Calculated properties

r²SCAN gives BiGaGe₇O₁₈ in P1̄, No. 2 a bulk modulus of 227 GPa.
r2SCAN+rVV10 predicts that a film of TiN(100) on cubic BN(110) has a shortest distance across of 2.63 Å and an interface dipole of -1.03 eV.